First-principles data

When Au1 C2 Co2 La4 Pd1 [I4/mmm, no. 139] is calculated with LDA (remark: doubtful: it includes the strain energy of another functional's geometry), the energy of mixing ΔE_mix (reference states: La2CoPdC and La2CoAuC, both in space group P4/mmm) is -0.428 meV per atom.